Calculated properties

With PBEsol, we obtain for Ag2 Ge1 Mg1 S1 Se3 (Cm) (remark: doubtful: the gap is so narrow that the bands may be inverted) a harmonic mean of the directional hole effective masses of 0.139 mₑ.

Calculations on Cs2 I6 Po1 (I4/m) (+4.5% biaxial strain in the (001) plane) with BLYP+D3 (remark: doubtful) yield a strain energy of 12.50 meV/atom and a mean in-plane stress σ_∥ (positive = tensile) of 0.774 GPa.

Calculations on Ca6 S3 Se1 Te2 (C2) with r2SCAN yield a formation energy per atom of -2.21 eV/atom.

With r2SCAN, we obtain for B2 C1 Ir2 Y1 (I4/mmm) an atomic volume of 12.5 Å3/atom.

With HSE06, we obtain for Cl1 Cs2 I3 Mg1 (Immm) an E_mix (ref. Cs2MgCl4 and Cs2MgI4, both I4/mmm) of 4.113 meV/atom.

With PET-OMat-S (machine-learned potential), we obtain for Nb2ZnC (P63/mmc) (+1% biaxial strain in the (10-10) plane) a strain energy of 2.379 meV/atom and a mean in-plane stress σ_∥ (positive = tensile) of 2.502 GPa.

Calculations on Ti3C2P (P63/mmc) with r2SCAN yield a phonon-limited basal-plane resistivity at 300 K of 19.75 uOhm cm, a c-axis resistivity due to electron-phonon scattering at 300 K of 36.98 uOhm cm, an electron-phonon coupling strength λ of 0.379 and an electron mean free path at 300 K of 6.217 nm.

Calculations on Ba1 Cd1 Cu2 O4 (Cmmm) with r2SCAN yield a ρ of 5.740 g/cm3, an average nearest-neighbor distance ⟨d_NN⟩ of 2.066 Å, a lattice parameter a of 5.770 Å, a cell length b of 11.49 Å, a lattice parameter c of 3.846 Å and a Cu–neighbour distance averaged over the 4 closest atoms of 1.943 Å.

With HSE06, we obtain for Ge2 Hg1 Ni1 Y1 (I-4m2) an atomic volume of 18.5 Å3/atom.

With HSEsol, we obtain for ordered Mg0.5Cd0.5SnPAs (P1) (+1.5% uniaxial strain along [100]) an atomic volume of 26.0 Å3/atom.

Calculations on Ag2 Ga1 Sn1 (P4/mmm) with r2SCAN+SOC yield an atomic volume of 19.4 Å3/atom.

Calculations on Ag1 Al1 O8 Se2 (C2/m) with HSE06 yield an atomic volume of 13.8 Å3/atom.

Calculations on ordered Ga0.5Al0.5Sb (I-42d) with r2SCAN+D3(BJ) (remark: doubtful: it includes the strain energy of another functional's geometry) yield a relative energy vs. the P-4m2 polymorph of -3.03 meV/atom.

Calculations on S1 Te1 W1 (R3m) (-1.5% biaxial strain in the (0001) plane, other dimensions held) with r2SCAN+D3(BJ) yield an average nearest-neighbor distance ⟨d_NN⟩ of 2.511 Å, a shortest center-to-vertex distance in the S coordination polyhedron of 2.415 Å and a longest S–X distance (X = first-shell neighbor) of 2.415 Å.

With MACE-MPA-0 (machine-learned potential), we obtain for ordered Hg0.5Zn0.5Se0.375S0.625 (P1) a formation energy per atom of -0.46 eV/atom.

With SCAN, we obtain for BaHfIrAl (F-43m) a median photon energy hν for optical transitions of 1.795 eV.

With optB86b-vdW, we obtain for Hg1 Rh1 Zr2 (P4/mmm) (remark: doubtful: it relaxed to a cell whose proportions differ from the given one's by over 8%; without LO-TO splitting) a top zone-centre optical mode of 203 1/cm.

Calculations on Ca3 N3 P1 (P4/mmm) (on the lattice of Ca3BN3) with r2SCAN yield a lowest zone-center optical phonon frequency (negative if imaginary) of -546.5 1/cm.

With HSE06, we obtain for ordered Sc4ZrZn0.5Hg0.5 (I4/mmm) (+2% uniaxial strain along [110], other dimensions held) a theoretical band gap E_g of 0.00 eV.

With PBEsol, we obtain for Al1 B2 P3 (P3m1) (at 8 GPa) an atomic volume of 13.3 Å3/atom.

With HSE06, we obtain for Ga2AlPAs2 (P3m1) a theoretical band gap E_g of 1.95 eV.

With PBEsol, we obtain for Ge1 Nb7 (Pm-3) a B_0 of 184 GPa.

Calculations on Al1 N1 Sc3 (P63/mmc) with r2SCAN+rVV10 yield a mean density of states in a window of roughly ±0.2 eV centred on E_F of 0.799 states/eV per atom.

With PBEsol, we obtain for InAlPSb (Pmm2) (on the lattice of InGaPSb) a lowest zone-center optical phonon frequency (negative if imaginary) of 30.28 1/cm.